compound & symmetry & system & functional & remark & result & lab value \\
\hline
trigonal SrZn2Sb2 & P-3m1, no. 164 & - & DFT-PBEsol & - & density of states within about 0.2 eV of the Fermi level 0.041 states/eV per atom & - \\
orthorhombic TiNbGa2 & Pmmm, no. 47 & (001) biaxial strain, ε = -0.75% & SevenNet-l3i5 (machine-learned potential) & without LO-TO splitting & highest zone-center phonon frequency 268 cm-1 & - \\
monoclinic CdZn2Te3 & Cm, no. 8 & Cm chemical order, 44% hetero-pairs & PET-OMat-S (machine-learned potential) & - & shear modulus (Hill average) 18.11 GPa; Young's modulus (Hill average) 47.07 GPa; Poisson's ratio (Hill average) 0.299; longitudinal speed of sound in a polycrystal 3.405 km/s; transverse speed of sound in a polycrystal 1.822 km/s; elastic Debye temperature 191.3 K & - \\
trigonal Ga6NP2As3 & P3m1, no. 156 & - & MACE-MPA-0 (machine-learned potential) & without LO-TO splitting & highest zone-center phonon frequency 528 cm-1 & - \\
SrAl2TiO6 & P4/mmm & - & SevenNet-l3i5 (machine-learned potential) & without LO-TO splitting & highest zone-center phonon frequency 984 cm-1 & - \\
wurtzite AlAs & P63mc & - & DFT-HSE06 & - & computed band gap 2.42 eV & AlAs (F-43m): band gap = 2.2 eV (0 K) \\
tetragonal Ba2SnTiO6 & P4/mmm, no. 123 & (110) biaxial strain, ε = -0.5% & rigid-ion Morse (force field) & - & volume 13.3 Å³/atom & - \\
hexagonal WN2 & P6_3/mmc, no. 194 & +1.2% strain applied along the [0001] axis & DFT-PBE & - & computed smallest direct gap 1.726 eV & - \\
Pb2HfTiO6 & Fm-3m & - & DFT-r2SCAN & - & hole mass (harmonic mean over directions) 0.477 m_e & - \\
orthorhombic BaTiO3 & Amm2, no. 38 & (001) biaxial strain, ε = -1.6% & DFT-PBEsol & - & lowest optical phonon at the zone centre (negative if imaginary) 158.1 cm⁻¹; mean electronic relative permittivity 6.180; long-wavelength refractive index (mean over directions) 2.486 & unstrained BaTiO3 (P4mm): electronic permittivity = 5.76 (approximate, square of visible refractive index 2.4); unstrained BaTiO3 (orthorhombic, Amm2): refractive index = 2.395 (at 589 nm, least principal value) \\
monoclinic GeBiSbTe4 & C2/m, no. 12 & - & DFT-r2SCAN & - & volume 30.8 Å³/atom & - \\
monoclinic Mn3Ni3Sn2 & Pm, no. 6 & +1.2% strain applied along the [100] axis & DFT-r2SCAN & - & density of states within about 0.2 eV of the Fermi level 0.508 states/eV per atom; spin polarisation near the Fermi level -9.40 %; largest spin moment on one atom 3.776 μB & - \\